crystal & system & method & remark & result \\
\hline
bare (110) face of RuAl & surface Al atom (bonded to 6 Ru and 4 Al, and to I of the adsorbate; level with the adsorbate-free surface's top heavy atom) beside reacted SiH2I2 (split into SiH (on Ru), H (on Ru), I (on Ru) and I (on Al and Ru)), surface coverage 1.00 nm⁻² & PBEsol ΔSCF on r2SCAN+rVV10 geometries & its lab check passed, but had no case like this; its calibration, in a metal, may not carry over; other products may be lower & core-level Al 2p3/2 binding energy (from the Fermi level, calibrated to one measured line) 72.39 eV \\
bare (101̄0) face of AlN & surface Al atom (bonded to H and 3 N; 0.1 Å above the adsorbate-free surface's top heavy atom) beside reacted H2 (split into H (on N) and H (on Al)), surface coverage 1.08 nm⁻² & PBEsol ΔSCF on r2SCAN+rVV10 geometries & its lab check passed, but had no case like this; its calibration, in a metal, may not carry over; other products may be lower & core-level Al 2p3/2 binding energy (from the vacuum level of the adsorbate-free surface, calibrated to one measured line) 77.23 eV \\
OH-terminated amorphous Al₂O₃ (7.2 OH nm⁻²) & Al atom (in C2H6Al; bonded to 2 C, and to 2 O of the surface) of reacted AlMe3 (split into C2H6Al (on O) and CH3 (on Al)), surface coverage 0.90 nm⁻² & HSE06 ΔSCF on r2SCAN+rVV10 geometries & its lab check passed, but had no case like this; one small patch, and a learned potential made the glass; the surface is metastable, as it has a lower form; its calibration, in a metal, may not carry over; other products may be lower & core-level Al 2p3/2 binding energy (from the vacuum level of the adsorbate-free surface, calibrated to one measured line) 78.31 eV \\
bare (110) face of NiAl & surface Al atom (bonded to 6 Ni and 3 Al, and to Cl of the adsorbate; 0.1 Å above the adsorbate-free surface's top heavy atom; one of 4 alike) beside intact adsorbed HfCl4, surface coverage 1.08 nm⁻² & RPBE ΔSCF on r2SCAN+rVV10 geometries & its lab check passed, but had no case like this; its calibration, in a metal, may not carry over & core-level Al 2p3/2 binding energy (from the Fermi level, calibrated to one measured line) 72.80 eV \\
bare Al(111) surface & surface Al atom (bonded to 9 Al, and to C of the adsorbate; level with the adsorbate-free surface's top heavy atom) beside the adsorbed product of the step Ru(dmbd)(CO)3 → Ru(dmbd)(CO)2* + CO* (dmbd = 2,3-dimethylbutadiene), surface coverage 0.91 nm⁻² & r2SCAN ΔSCF on r2SCAN+rVV10 geometries & its lab check passed, but had no case like this; the product may have lower forms & core-level Al 2p3/2 binding energy (from the Fermi level, calibrated to one measured line) 72.92 eV; core-level Al 2p3/2 binding-energy shift (relative to the substrate's own line) 0.27 eV; initial-state part of the Al 2p3/2 shift (relative to the substrate's own line) 0.16 eV; final-state (screening) part of the Al 2p3/2 shift (relative to the substrate's own line) 0.11 eV \\